Computed values

zinc-blende GaAs (F-43m), Be on Ga's site, charge -1
functional: r2SCAN meta-GGA
mean QTAIM charge q(As) of 4 atoms 2.3 Å from the centre of the defect: -0.91 e
mean QTAIM charge q(Ga) of 8 atoms 3.9 Å from the centre of the defect: 0.66 e
mean QTAIM charge q(Ga) of 3 atoms 4.0 Å from the centre of the defect: 0.66 e

CuAu-I ordered In₀.₅Ga₀.₅As (P4̄m2), tin-vacancy pair (Sn_In–V_In), net charge -2 e, In/Ga ordering on alternate (001) planes, unlike the near-random real alloy
functional: r2SCAN meta-GGA
QTAIM charge of a single As atom 1.4 Å away from the defect centre: -0.47 e
mean QTAIM charge q(As) of 2 atoms 3.0 Å from the centre of the defect: -0.52 e
mean QTAIM charge q(As) of 2 atoms 3.4 Å from the centre of the defect: -0.69 e
mean QTAIM charge q(Ga) of 2 atoms 3.5 Å from the centre of the defect: 0.64 e
mean QTAIM charge q(Ga) of 2 atoms 3.6 Å from the centre of the defect: 0.63 e
QTAIM charge of a single As atom 4.0 Å away from the defect centre: -0.54 e